We ran r²SCAN on Si impurity at the hcp-Ru Σ13(31-40)[0001] STGB (X_Ru substitutional at the GB, distance to GB plane 0.9 Å, one X atom per 0.83 nm²) (remark: this method missed its lab check) and found that its E_seg vs. substitutional solute in bulk Ru (E_seg < 0: segregation favored) is -0.42 eV.